{"compound": "Al2CS", "space_group": "R-3m", "method": "DFT-PBEsol", "remark": "doubtful: it includes the strain energy of another functional's geometry", "formation energy [eV per atom]": -0.44}
{"compound": "NaLi5CdCl8", "space_group": "Immm, no. 71", "method": "DFT-PBE", "formation energy [eV per atom]": -1.69}
{"compound": "thortveitite-type Mg2As2O7", "space_group": "C2/m, no. 12", "method": "MACE-MPA-0 (machine-learned potential)", "formation energy [eV per atom]": -2.01}
{"compound": "ordered GaP0.25Sb0.75", "space_group": "Amm2, no. 38", "method": "DFT-PBEsol", "formation energy [eV per atom]": -0.14}